PET-MAD-S 1.6 (machine-learned potential) run on S₄ScY₄ [I4/m, No. 87], (101)-oriented surface, film thickness 9.1 Å finished: specific surface energy = 1.24 J/m²
PBEsol run on FeRh₂Se₄ [P-1, No. 2], Cu_Fe center, 1 of 4 replaced finished: cell length a = 3.678 Å, unit-cell parameter b = 6.271 Å, lattice constant c = 6.359 Å, mean dopant–neighbour distance over the 8 closest atoms = 2.564 Å, relative change in volume per atom = 1.610 %